DFT results

Rb$_{3}$AgO$_{3}$ (space group P-1, No. 2) by r2SCAN → formation energy -1.01 eV/atom